Calculated properties

Hf$_{0.5}$Zr$_{0.5}$O$_{2}$ in the monoclinic P21/c phase, anion-doped with S on 6.25% of anion sites, zero pressure, one Hf$_{16}$Zr$_{16}$O$_{60}$S$_{4}$ SQS by HSE06 on r2SCAN+rVV10 geometries (remark: not checked against measurements) -> energy relative to the polar Pca21 phase -78.1 meV per formula unit